trigonal Ge7C (#156), bismuth at the germanium position (Bi_Ge) (site 2 of 7), 3.57% Bi-doped
functional: DFT-PBEsol
cell length a: 3.873 angstrom
c-axis lattice parameter: 12.75 angstrom
average of the 4 shortest interatomic distances from the doping site: 2.650 angstrom
volume change per atom: 2.848 %

hexagonal titanium molybdenum nitride (TiMoN2) (#194), neutral vacancy on the titanium sublattice (V_Ti), cell size N_atoms = 32
functional: DFT-PBEsol
electronic DOS in a window of about ±0.4 eV centered on the Fermi energy: 0.474 states/eV per atom

orthorhombic Co-Fe compound CoFe (#65)
functional: DFT-PBE
formation energy: -0.01 eV per atom

skippenite (Bi2Se2Te), isolated sheet, 2L
functional: r2SCAN+D4
ionization potential (IP): 5.83 eV

orthorhombic ordered Zr0.5Ti0.5O2 (#51), (100) surface, 5.8 Å thick film
functional: DFT-PBE
ionization potential (IP): 6.53 eV

tetragonal calcium palladium silicide (CaPd2Si2) (#139), (100) surface, 4.2 Å thick film
functional: DFT-PBEsol
work function: 4.10 eV

lithium silver germanide (LiAg2Ge), film with its surfaces parallel to the (110) planes, thickness t ≈ 9 Å
functional: DFT (LDA)
electronic DOS in a window of about ±0.2 eV centered on the Fermi energy: 0.337 states/eV per atom

orthorhombic nickel monosilicide (#59), (100) surface, 7.4 Å thick film
functional: DFT-PBEsol
electronic DOS in a window of about ±0.2 eV centered on the Fermi energy: 0.444 states/eV per atom

luzonite Al0.25Ga0.75As
functional: GFN1-xTB (tight binding)
atomic volume: 23.4 A^3/atom

orthorhombic dicalcium lead tetraoxide (#55), (010) surface, 14.9 Å thick film
functional: PBE+D3
CBM depth below vacuum: 3.41 eV

tetragonal lithium silver chloride (LiAgCl2) (#123), (110) surface, 13.3 Å thick film
functional: DFT-PBEsol
calculated electronic band gap: 1.13 eV

fcc elemental potassium
functional: PBE+D3(BJ)
electronic DOS in a window of about ±0.4 eV centered on the Fermi energy: 0.752 states/eV per atom

orthorhombic cadmium diphosphide
functional: PBEsol+D3(BJ)
remark: doubtful: the k-points may have missed a band edge, or a crossing of bands
calculated maximum gap around the Fermi energy: 1.446 eV
calculated energy of the lowest unoccupied state relative to the highest occupied state: 1.446 eV
measured: CdP2 (phase not stated): band gap = 2.02 eV

GeSiC2 (R3m), (11-20) surface, 4.7 Å film
functional: PET-MAD-S 1.6 (machine-learned potential)
surface energy γ: 1.94 J m⁻²

TiVO4 (I-4m2), (100) surface, 3.7 Å film
functional: DFT-PBEsol
electronic DOS in a window of about ±0.2 eV centered on the Fermi energy: 0.555 states/eV per atom
electron spin polarization in an energy window around EF: 68.68 %
max. atomic spin moment ms: 0.497 Bohr magnetons

orthorhombic Ta-W-Mo compound TaWMo2 (#35), (010) surface, 11.4 Å thick film
functional: PW91
remark: doubtful: it includes the strain energy of another functional's geometry
surface energy γ: 2.79 J m⁻²

HfSn2GeO8 (Cmm2)
functional: RPBE
calculated maximum gap around the Fermi energy: 1.031 eV
calculated energy of the lowest unoccupied state relative to the highest occupied state: 1.031 eV

WMoSe2Te2 (P-6m2), As substituting for Se, 1 in 8
functional: vdW-DF-cx
remark: doubtful: it includes the strain energy of another functional's geometry
substitution energy: 1.23 eV

hexagonal cadmium monosulfide, (11-20) surface, 10.5 Å thick film
functional: HSE06@PBE
ionization potential (IP): 6.73 eV
measured: CdS (P63mc): ionisation energy = 7.21 eV

Si2CGe (P-4m2), (100) surface, 15.6 Å film
functional: optB88-vdW
remark: doubtful: it includes the strain energy of another functional's geometry
surface energy γ: 0.66 J m⁻²

orthorhombic magnesium titanium boride (MgTiB4) (#71)
functional: DFT-r2SCAN
electronic DOS in a window of about ±0.4 eV centered on the Fermi energy: 0.232 states/eV per atom

Ti4Si3Ge (P2/m), neutral Ti vacancy (site 2 of 5), 32-atom cell, from the pure elements
functional: rev-vdW-DF2
remark: doubtful: it includes the strain energy of another functional's geometry
defect formation energy: 1.49 eV

tetragonal Co-Ni-Al compound CoNiAl2 (#123), (110) surface, 11.9 Å thick film
functional: DFT (LDA)
work function: 5.01 eV

rhombohedral Li-Ag-In compound Li2AgIn2 (#160)
functional: DFT (LDA)
remark: doubtful: it includes the strain energy of another functional's geometry
excess enthalpy over a mechanical mixture of R-3m Li3In2 and R-3m Ag3In2: -55.83 meV atom⁻¹

rhombohedral lithium zirconium molybdenum oxide (Li2ZrMoO6) (#146)
functional: DFT-PBEsol
atomic volume: 10.7 A^3/atom

tetragonal lead germanide (PbGe3) (#115), neutral vacancy on the germanium sublattice (V_Ge) (next to 4 Ge), 32-atom cell, Ge-rich growth conditions
functional: PBE+rVV10L
remark: doubtful: it includes the strain energy of another functional's geometry
defect formation energy: 1.29 eV

Mg2SnSiN4 (I-4), (100) surface, 4.7 Å film
functional: PW91
ionization potential (IP): 4.28 eV

2H-WSSe (P63mc), sheet, 3 layers
functional: DFT-r2SCAN
remark: doubtful
CBM depth below vacuum: 3.43 eV

Mg2SSe (R3m), In substituting for Mg (next to 3 S and 1 Se), 1 in 14
functional: DFT-r2SCAN
cell length a: 4.141 angstrom
c-axis lattice parameter: 20.05 angstrom
average of the 4 shortest interatomic distances from the doping site: 2.724 angstrom
volume change per atom: 1.984 %

epsilon-iron monosilicide, neutral vacancy on the silicon sublattice (V_Si), 32-atom cell, Si-rich growth conditions
functional: MACE-MPA-0 (machine-learned potential)
defect formation energy: 2.80 eV

inverse spinel MgGa2O4 (Imma), Sn substituting for Ga (4-fold site), 1 in 16
functional: DFT (LDA)
remark: doubtful: it includes the strain energy of another functional's geometry
substitution energy: 2.44 eV

hexagonal trisilver arsenide (#194), (0001) surface, 7.2 Å thick film
functional: DFT-r2SCAN
electronic DOS in a window of about ±0.2 eV centered on the Fermi energy: 0.322 states/eV per atom